Simulation summary

formula  system  functional  remark  surface-normal component of the infrared intensity per cell [km/mol]
amorphous SiO₂ with 4.1 OH/nm²  band of the torsion of OH bonded to Si (one mode per cell) at the reacting site before the step O-H* + SiH3(NiPr2) → O-SiH3* + HNiPr2, cell covering 1.5 square nanometres  rev-vdW-DF2  not checked against measurements; one small patch, and a learned potential made the glass; less sure, as it couples to atoms that were held  5.2